Simulation summary

ordered In0.75Al0.25N (Cm, No. 8) by r2SCAN meta-GGA => formation energy from the elements -0.41 eV per atom